Compound & Space group & Functional & Shear modulus [GPa] & Young's modulus [GPa] \\
\hline
VO$_{2}$F & C2/c, No. 15 & r²SCAN+U+rVV10 & 27 & 64 \\